Computed values

PET-OMAD-S (machine-learned potential) run on Ga2AlAsSe3 [Cm] (remark: without LO-TO splitting) finished: maximum zone-center phonon frequency (no LO-TO splitting) = 410 cm-1